Cs2PuTe4Zn2 (C2/m, no. 12) | r2SCAN+rVV10 | total DOS at the Fermi energy calculated with SOC: 0.43 per eV per atom
RhTe6V2 (C2/m, no. 12) | r2SCAN+rVV10 | total DOS at the Fermi energy calculated with SOC: 0.25 per eV per atom
LaPd2Sb2Zr (P-3m1, no. 164) | r²SCAN | total DOS at the Fermi energy calculated with SOC: 0.22 per eV per atom
CuFeSb6 (C2/m, no. 12) | r²SCAN | total DOS at the Fermi energy calculated with SOC: 0.34 per eV per atom